First-principles data

crystal  symmetry  method  result
CaCuTeO5  C2/c  r2SCAN+U  copper 3d occupation number per atom 9.2; copper 3d band centre (filled states only, valence band top at zero) -3.25 eV; tellurium 5s occupation number per atom 0.7; tellurium 5s band centre (filled states only, valence band top at zero) -9.75 eV; tellurium 5p occupation number per atom 1.2; tellurium 5p band centre (filled states only, valence band top at zero) -5.65 eV
La2Rh3ZnSb4  P-4m2  r²SCAN  zinc 3d occupation number per atom 10; Zn 3d-band center vs. EF (occupied states) -7.99 eV; antimony 5s occupation number per atom 1.5; Sb 5s-band center vs. EF (occupied states) -10.20 eV; antimony 5p occupation number per atom 3.4; Sb 5p-band center vs. EF (occupied states) -3.80 eV
Mn2FeWO6  P1  r2SCAN+U  manganese 3d occupation number per atom 5.2; manganese 3d band centre (filled states only, valence band top at zero) -2.91 eV; iron 3d occupation number per atom 6.2; iron 3d band centre (filled states only, valence band top at zero) -3.45 eV; tungsten 5d occupation number per atom 3.0; tungsten 5d band centre (filled states only, valence band top at zero) -6.13 eV
NiRh2F11  Iba2  r2SCAN+U+rVV10  nickel 3d occupation number per atom 8.1; nickel 3d band centre (filled states only, valence band top at zero) -2.83 eV; rhodium 4d occupation number per atom 6.5; rhodium 4d band centre (filled states only, valence band top at zero) -3.90 eV; fluorine 2p occupation number per atom 5.5; fluorine 2p band centre (filled states only, valence band top at zero) -3.69 eV
Sc5Te2  Cmcm  r²SCAN  scandium 3d occupation number per atom 2.1; Sc 3d-band center vs. EF (occupied states) -1.43 eV; tellurium 5s occupation number per atom 1.7; Te 5s-band center vs. EF (occupied states) -13.06 eV; tellurium 5p occupation number per atom 4.5; Te 5p-band center vs. EF (occupied states) -4.87 eV
Cs3K2NaI6  C2/m  r2SCAN+rVV10  cesium 5p occupation number per atom 6.0; cesium 5p band centre (filled states only, valence band top at zero) -7.03 eV; potassium 3p occupation number per atom 6.0; potassium 3p band centre (filled states only, valence band top at zero) -12.26 eV; iodine 5p occupation number per atom 5.7; iodine 5p band centre (filled states only, valence band top at zero) -0.52 eV
Sc3RhGa12  P4/mmm  r²SCAN  gallium 4p occupation number per atom 2.1; Ga 4p-band center vs. EF (occupied states) -4.18 eV
Y4NiRh3  Pmmm  r²SCAN  yttrium 4d occupation number per atom 2.0; Y 4d-band center vs. EF (occupied states) -2.44 eV; nickel 3d occupation number per atom 8.9; Ni 3d-band center vs. EF (occupied states) -1.74 eV; rhodium 4d occupation number per atom 8.4; Rh 4d-band center vs. EF (occupied states) -2.47 eV
MgAu2Sn  Cmcm  r²SCAN  gold 5d occupation number per atom 9.7; Au 5d-band center vs. EF (occupied states) -5.08 eV; tin 5s occupation number per atom 1.8; Sn 5s-band center vs. EF (occupied states) -7.05 eV; tin 5p occupation number per atom 2.8; Sn 5p-band center vs. EF (occupied states) -3.61 eV
Sc6Bi2As  P-62m  r²SCAN  scandium 3d occupation number per atom 2.0; Sc 3d-band center vs. EF (occupied states) -1.31 eV; bismuth 6s occupation number per atom 1.6; Bi 6s-band center vs. EF (occupied states) -11.47 eV; bismuth 6p occupation number per atom 3.9; Bi 6p-band center vs. EF (occupied states) -3.12 eV
LaCu6In6  Immm  r²SCAN  indium 5s occupation number per atom 1.2; In 5s-band center vs. EF (occupied states) -5.80 eV; indium 5p occupation number per atom 2.3; In 5p-band center vs. EF (occupied states) -3.43 eV
Ca2YCu4Ge4  Immm  r²SCAN  germanium 4p occupation number per atom 3.6; Ge 4p-band center vs. EF (occupied states) -2.45 eV
LaSn2Sb2  Cmcm  r2SCAN+rVV10  lanthanum 5d occupation number per atom 2.2; La 5d-band center vs. EF (occupied states) -2.61 eV; lanthanum 4f occupation number per atom 0.2; La 4f-band center vs. EF (occupied states) -1.44 eV; tin 5s occupation number per atom 1.7; Sn 5s-band center vs. EF (occupied states) -6.63 eV
CsCoIO6  P312  r²SCAN  oxygen 2p occupation number per atom 4.9; oxygen 2p band centre (filled states only, valence band top at zero) -2.95 eV
Ba2ThS6  P42/nmc  r2SCAN+rVV10  barium 5p occupation number per atom 6.0; barium 5p band centre (filled states only, valence band top at zero) -12.46 eV; thorium 6d occupation number per atom 2.4; thorium 5f occupation number per atom 0.7; thorium 5f band centre (filled states only, valence band top at zero) -1.54 eV; sulfur 3p occupation number per atom 4.7
CuIn2AsS2  I-4m2  r²SCAN  copper 3d occupation number per atom 9.8; Cu 3d-band center vs. EF (occupied states) -1.61 eV; indium 5s occupation number per atom 1.0; In 5s-band center vs. EF (occupied states) -6.72 eV; indium 5p occupation number per atom 1.6; arsenic 4s occupation number per atom 1.5
MnGeBr4  C2/m  r2SCAN+U+rVV10  manganese 3d occupation number per atom 5.2; manganese 3d band centre (filled states only, valence band top at zero) -3.70 eV; germanium 4s occupation number per atom 2.0; germanium 4s band centre (filled states only, valence band top at zero) -6.18 eV; germanium 4p occupation number per atom 1.6; bromine 4p occupation number per atom 5.4
MgZrCoPt  F-43m  r²SCAN  zirconium 4d occupation number per atom 3.3; Zr 4d-band center vs. EF (occupied states) -2.61 eV; cobalt 3d occupation number per atom 7.9; Co 3d-band center vs. EF (occupied states) -2.02 eV; platinum 5d occupation number per atom 9.0; Pt 5d-band center vs. EF (occupied states) -3.98 eV
Sc6NbIn5  Cmmm  r²SCAN  scandium 3d occupation number per atom 1.8; Sc 3d-band center vs. EF (occupied states) -1.36 eV; niobium 4d occupation number per atom 4.6; Nb 4d-band center vs. EF (occupied states) -0.79 eV; indium 5s occupation number per atom 1.2; In 5s-band center vs. EF (occupied states) -5.86 eV
HfPd5Sb  P4/mmm  r²SCAN  hafnium 5d occupation number per atom 2.7; Hf 5d-band center vs. EF (occupied states) -3.74 eV; palladium 4d occupation number per atom 9.3; Pd 4d-band center vs. EF (occupied states) -3.68 eV; antimony 5s occupation number per atom 1.6; Sb 5s-band center vs. EF (occupied states) -10.29 eV
Y3Ir2Si2  Pbcm  r²SCAN  yttrium 4d occupation number per atom 2.0; Y 4d-band center vs. EF (occupied states) -2.56 eV; iridium 5d occupation number per atom 8.1; Ir 5d-band center vs. EF (occupied states) -3.20 eV; silicon 3p occupation number per atom 3.0; Si 3p-band center vs. EF (occupied states) -3.29 eV
CsRb2ZnH5  I4/mcm  r²SCAN  cesium 5p occupation number per atom 6.0; cesium 5p band centre (filled states only, valence band top at zero) -8.21 eV; rubidium 4p occupation number per atom 6.0; rubidium 4p band centre (filled states only, valence band top at zero) -11.03 eV; zinc 3d occupation number per atom 10; zinc 3d band centre (filled states only, valence band top at zero) -5.82 eV
Ca4In2Al  R-3m  r²SCAN  indium 5s occupation number per atom 1.6; In 5s-band center vs. EF (occupied states) -5.27 eV; indium 5p occupation number per atom 3.3; In 5p-band center vs. EF (occupied states) -1.12 eV; aluminum 3p occupation number per atom 2.5; Al 3p-band center vs. EF (occupied states) -1.70 eV
Cr2RhIr  Pmm2  r²SCAN  chromium 3d occupation number per atom 5.0; Cr 3d-band center vs. EF (occupied states) -2.31 eV; rhodium 4d occupation number per atom 8.3; Rh 4d-band center vs. EF (occupied states) -3.12 eV; iridium 5d occupation number per atom 7.9; Ir 5d-band center vs. EF (occupied states) -3.46 eV
Hf6IrSn  R-3  r²SCAN  hafnium 5d occupation number per atom 3.1; Hf 5d-band center vs. EF (occupied states) -1.94 eV; iridium 5d occupation number per atom 7.8; Ir 5d-band center vs. EF (occupied states) -3.43 eV; tin 5s occupation number per atom 1.2; Sn 5s-band center vs. EF (occupied states) -8.39 eV
YTeCl  Pmmn  r2SCAN+rVV10  yttrium 4d occupation number per atom 1.7; tellurium 5s occupation number per atom 1.7; tellurium 5s band centre (filled states only, valence band top at zero) -10.45 eV; tellurium 5p occupation number per atom 4.6; tellurium 5p band centre (filled states only, valence band top at zero) -1.91 eV; chlorine 3p occupation number per atom 5.4
half-Heusler TaIrGe  -  r²SCAN  germanium 4p occupation number per atom 3.1; germanium 4p band centre (filled states only, valence band top at zero) -3.21 eV
Y3Mg3Zn2Al  P-62m  r²SCAN  yttrium 4d occupation number per atom 2.4; Y 4d-band center vs. EF (occupied states) -1.36 eV; zinc 3d occupation number per atom 9.9; Zn 3d-band center vs. EF (occupied states) -7.01 eV; aluminum 3p occupation number per atom 3.3; Al 3p-band center vs. EF (occupied states) -1.99 eV
GdCuTeS  P21/c  r²SCAN  gadolinium 5d occupation number per atom 1.9; gadolinium 4f occupation number per atom 7.1; gadolinium 4f band centre (filled states only, valence band top at zero) -5.73 eV; copper 3d occupation number per atom 9.8; copper 3d band centre (filled states only, valence band top at zero) -2.56 eV; tellurium 5s occupation number per atom 1.7
PbAl2Te4  P4/nbm  r2SCAN+rVV10  tellurium 5p occupation number per atom 4.4; tellurium 5p band centre (filled states only, valence band top at zero) -2.04 eV
K3NaCd2F9  P-3m1  r²SCAN  potassium 3p occupation number per atom 6.0; K 3p-band center vs. EF (occupied states) -10.77 eV; cadmium 4d occupation number per atom 9.8; Cd 4d-band center vs. EF (occupied states) -5.55 eV; fluorine 2p occupation number per atom 5.7; F 2p-band center vs. EF (occupied states) -1.82 eV
AgInP2Se6  P-31c  r2SCAN+rVV10  selenium 4p occupation number per atom 4.4; selenium 4p band centre (filled states only, valence band top at zero) -2.83 eV